AM05 predicts that neutral V_Y in Y₂ZrO₅ (#15) (32-atom cell) has a total spin magnetic moment of the cell of 3 μB and a largest local spin magnetic moment μ_spin of 0.883 μB.

HSE06 predicts that Pd₆AgAlGa (#42) has a volume of 15 Å³/atom.

r2SCAN predicts that a (100)-oriented BaAu₂Sn₂ surface (#129) (9.5 Å film) has an avg. NN distance rNN of 2.897 Å, a film thickness (nucleus to nucleus) of 7.892 Å and a separation of the closest pair of atoms of 2.728 Å.

LDA gives TiMo₂Ge₆ (#21) (remark: doubtful: it includes the strain energy of another functional's geometry) an E_f of -0.3 eV/atom.

PET-OMat-S (machine-learned potential) predicts that neutral V_Ga (3-fold site) in Ba₂Sr₃Ga₅Sn (#187) (33-atom cell, from the pure elements) has a defect formation enthalpy ΔHf of 1.5 eV.

PET-OMAD-S (machine-learned potential) predicts that Y₄RuIr₂ (#166) has a C44 of 53.15 GPa, a Voigt-Reuss-Hill Poisson ratio ν_VRH of 0.336, a polycrystalline longitudinal elastic wave velocity vl of 4.080 km/s, an aggregate shear-wave velocity VS of 2.030 km/s and a θD^el of 243.1 K.

r2SCAN+SOC gives a (110)-oriented Sc₃MoN₄ surface (#13) (7.9 Å film) a VBM depth below vacuum of 2.7 eV.

PBEsol gives a (0001)-oriented Fe₄Co₃ surface (#166) (11.3 Å film) a surface formation energy of 2.8 J/m^2.

PBEsol gives Sb₃TeSe (#10) an E_f of -0.1 eV/atom.

PBEsol gives neutral Sbᵢ in La₃Sb (#221) (32-atom cell, Sb-rich) (remark: doubtful: the cell, or its vacuum, may be too small for this result) a defect formation enthalpy ΔHf of 1.3 eV.

r2SCAN gives the (110) surface of IrRh4 (I4/m) (4.2 Å film) a workfunction of 4.5 eV.

optB88-vdW gives the (11-20) surface of Co4Pt2Cu (R-3m) (3.9 Å film) (remark: doubtful: it includes the strain energy of another functional's geometry) a surface formation energy of 2.4 J/m^2.

PBEsol predicts that neutral V_As (site 1 of 3) in In₇As₅Sb₂ (#71) (28-atom cell) has a near-Fermi-level density of states (DOS, window half-width ≈ 0.4 eV) of 0.443 states/eV per atom.

r2SCAN predicts that Cd_In in MgAuIn (#216) (1 in 16) (remark: doubtful) has a near-Fermi-level density of states (DOS, window half-width ≈ 0.4 eV) of 0.414 states/eV per atom.

PET-OMat-S (machine-learned potential) gives Fe_Ru in La₃Ru (#62) (1 in 8) an energy of substitution of 1.1 eV.

r2SCAN+D4 gives In substituting for Si in CdSiAs2 (P-4m2) (1 in 8) a near-Fermi-level density of states (DOS, window half-width ≈ 0.4 eV) of 0.247 states/eV per atom.